Computed values

crystal  space group  theory  nearest-neighbour P–O distance [Å]  nearest-neighbour Ti–O distance [Å]  nearest-neighbour Cu–O distance [Å]  nearest-neighbour Ba–O distance [Å]
BaCu₄TiO₁₇P₄  P42₁2, tetragonal  r²SCAN+U  1.53  1.71  1.92  2.74